Simulation summary

formula  space group  system  functional  remark  result
Cu3SbS2Te2  Cmm2  on the lattice of Cu3VS2Te2  DFT-r2SCAN  -  electronic density of states near the Fermi level (within about 0.2 eV) 0.165 states/eV per atom
In2Ga2AlSb5  I-4m2  -  rVV10  doubtful: it includes the strain energy of another functional's geometry  E_form -0.1 eV atom⁻¹